Simulation summary

When trigonal Li2HfCl6 (space group P-31m, No. 162) is calculated with HSE06, the calculated lowest direct bandgap is 5.34 eV.